Computed values

Within r²SCAN, a 2D form of MoCrO6 (biaxial strain ε_∥ = -1%) (remark: doubtful) is found to have an ionization potential (IP) of 9.02 eV.

Within PBEsol, Nb4AsP3 (space group Pmm2) (-1.5% uniaxial strain along [010]) is found to have a volume of 15.9 Å³/atom.

Nb2TaP3 (space group P-3m1, trigonal) was studied in PBE, where its ρ_calc equals 7.814 g cm⁻³, its average nearest-neighbor distance equals 2.532 angstrom, its unit cell dimension a equals 3.590 angstrom, its unit-cell parameter c equals 8.751 angstrom and its average P-site bond length (6 nearest neighbors) equals 2.535 angstrom.

Within PBE, PdAuPb8 (space group C222) is found to have a volume of 29.5 Å³/atom.